V2PbSr2O8 (R3m, #160) | r²SCAN | electrons per atom (filled shells, Pb 6s) 1.9 | band centre from the valence band top (filled shells, Pb 6s) -5.09 eV | electrons per atom (filled shells, Pb 6p) 0.8 | band centre from the valence band top (filled shells, Pb 6p) -3.00 eV | electrons per atom (filled shells, V 3d) 3.0 | band centre from the valence band top (filled shells, V 3d) -2.82 eV